Simulation summary

Compound	Symmetry	Case	Method	Remark	Net magnetic moment [μB/atom]
Rh5CoAl4	-	(110) film, about 8 Å thick, with Cu for the outermost Al	DFT (PBEsol)	-	0.33
tetragonal Ca4FeO5	I4/m, no. 87	(100) surface plane, film thickness 7.3 Å	hybrid DFT (HSE06)	-	0.40
CoCu2Al	-	(11-20) film, about 8 Å thick	hybrid DFT (HSE06)	-	0.46
CrSiTe3	R-3	sheet, 2 layers	rev-vdW-DF2	-	0.60
paramontroseite VO2	Pnma, no. 62	-	hybrid DFT (HSE06)	-	0.33
Rb2AgNiF6	Fm-3m	(110) surface, 11.9 Å film	optB88-vdW	-	0.10
monoclinic NaFeGe2O6	C2/c, no. 15	(001) surface plane, film thickness 7.9 Å	DFT (PBEsol)	not the ground state	0.47
WCo4Al	P-3m1	-	DFT (r2SCAN)	-	1.13